First-principles data

(113) Co1 Si2 surface, fluorite-type, no reconstruction, stepped surface with (111) terraces ending in a full Si-Co-Si layer, edge termination ranked most stable by PBEsol at the midpoint of the chemical potential range, minimum coordination number 5 (on Si), 1 extra Si atom per period with respect to the crystal and its terraces by LDA on rescaled PBEsol geometries (remark: not checked against measurements) → work function φ 4.8 eV
bixbyite In2O3 [Ia-3], calcium substituting for indium (Ca_In), charge 0, spin 1/2, on the In site with 6 O at a mean 2.18 Å, about C1 symmetry, nucleus: In with 6 O at 2.13 to 2.20 Å, 2.16 Å from the atom with the most spin by PBEsol on HSE06 geometries (remark: a lower, rearranged state exists) → CQ(¹¹⁵In) -83.9 MHz, N↑ − N↓ in the atom's Voronoi cell -0.006 electrons